Task: estimate the GGA-PBEsol result for the (001) surface of B-Ta2O5 in C2/c (5.4 Å film).
Answer: CBM depth below vacuum 4.89 eV
As measured, Ta2O5 (phase not stated) has an electron affinity of 3.3 eV.

Task: estimate the r²SCAN result for the (001) surface of Sc2NO in C2/c (11.1 Å film).
Answer: surface formation energy 1.42 J m-2

Task: estimate the LDA (VWN) result for the point defect Co_Mo in MoB (molybdenum monoboride) in C2/c (1 out of 14).
Answer: mean density of states in a window of roughly ±0.4 eV centred on EF 0.471 states/eV per atom

Q: What does r²SCAN+SOC give for V₂WSi₂ (100) in P4/mbm (19.3 Å thick)?
A: The mean density of states in a window of roughly ±0.2 eV centred on EF is 0.694 states/eV per atom.

Q: What does MS1 give for HfAuAl in P-6m2?
A: The mean density of states in a window of roughly ±0.2 eV centred on EF is 0.483 states/eV per atom and the average Fermi velocity is 5.199 10⁵ m/s.

Task: estimate the PET-OMAD-S (machine-learned potential) result for Ti2MoP2 in P4/mbm.
Answer: arithmetic mean of the Voigt and Reuss shear moduli 98.87 GPa, Young's modulus E in the Hill approximation 249.7 GPa, stiffness matrix element C11 294.8 GPa, stiffness matrix element C12 116.3 GPa, stiffness matrix element C13 123.1 GPa and stiffness matrix element C33 265.3 GPa

Q: What does GGA-PBEsol give for hexagonal close-packed elemental tin (0001) (10.6 Å thick)?
A: The work function is 4.21 eV.
In experiments on Sn (I41/amd), the work function is 4.38 eV (average of many determinations).

Q: What does r²SCAN+D3(BJ) give for the point defect Cl_S (site 2 of 7) in Pt₃SnSeS₇ in P1 (1 out of 28)?
A: The unit cell dimension a is 3.599 angstrom, the unit-cell edge length b is 6.214 angstrom, the lattice parameter c is 11.43 angstrom, the avg. dopant–NN distance (3 neighbors) is 2.540 angstrom and the relative change in mean atomic volume is 0.496 %.